Formula; Space group; Case; Method; Remark; Result
Sr2SO; Pmma, orthorhombic; -; DFT-PBEsol; -; formation energy -2.29 eV atom⁻¹
Mg3Cu2Zn2P4; P-3m1, trigonal; -2.4% axial strain in the [11-20] direction; DFT-HSE06; -; DOS within ~0.4 eV of E_F 0.032 states/eV per atom
ZnScAlSe2Te2; C2; -; DFT-r2SCAN; -; "calculated density 4.395 g/cm³; mean NN distance 2.515 Å; cell length a 8.063 Å; length of lattice vector b 12.24 Å; length of lattice vector c 5.811 Å; β (conventional cell) 133.5 °"
Y2BiO2; I4/mmm; -; MACE-MPA-0 (machine-learned potential); -; volume per atom 20.5 Å³/atom
Ru6Ga5Sn; Cmmm, orthorhombic; -; DFT-PBEsol; -; volume per atom 13.9 Å³/atom
Li3CuI4; Amm2, orthorhombic; -; DFT-PBEsol; -; volume per atom 30.0 Å³/atom
Cu2CdGeTe4; Ama2, orthorhombic; -; DFT-r2SCAN; -; calculated band gap E_g 0.00 eV
Zr3Ga3Al2; Pmmm, orthorhombic; -; PET-OMAD-S (machine-learned potential); without LO-TO splitting; highest optical phonon frequency at Γ 302 1/cm
rocksalt yttrium mononitride; -; +3.38% shear deformation between [001] and [110]; WC; -; "energy difference ΔE with respect to the unstrained lattice 6.583 meV per atom; τ 4.333 GPa"
VTe5; Cmcm, orthorhombic; -; rVV10; -; "DOS within ~0.4 eV of E_F 0.408 states/eV per atom; spin polarization near the Fermi level 42.41 %; maximum atom-resolved spin moment 1.248 μ_B"
Ta4Pd3Pt; Fmm2, orthorhombic; -; MACE-MPA-0 (machine-learned potential); -; lowest q = 0 optical phonon frequency ν_opt (minus sign if imaginary) 39.27 1/cm
Mg4La4CdHg3In4; P-43m, cubic; -; DFT-PBEsol; -; compression modulus 55 GPa
C7H6N4S; P-1, triclinic; 1 GPa; rVV10; -; lowest q = 0 optical phonon frequency ν_opt (minus sign if imaginary) 60.07 1/cm
Ni3PdSn3; Cm; -; DFT-HSE06; -; DOS within ~0.2 eV of E_F 0.414 states/eV per atom
InRuO3; Pnma; -; PBEsol+DMFT; -; "largest screened d-shell local moment in the paramagnetic phase 0.839 μ_B; largest instantaneous d-shell magnetic moment 1.382 μ_B; quasiparticle mass enhancement 1/Z 3.368"
Au4Al5; P-1; -; DFT-r2SCAN; -; calculated band gap E_g 0.00 eV